crystal & symmetry & system & theory & result \\
\hline
orthorhombic WRh5 & Amm2, no. 38 & - & DFT-HSE06 & density of states N(E) averaged over approximately E_F ± 0.2 eV 0.738 states/eV per atom \\
tetragonal Sr2Sb2Te(100) surface & I4/mmm, no. 139 & 8.6 Å thick layer & DFT-r2SCAN & avg. NN distance r_NN 3.089 Å; film thickness measured between the outermost atomic centers 10.03 Å; separation of the closest pair of atoms 2.914 Å \\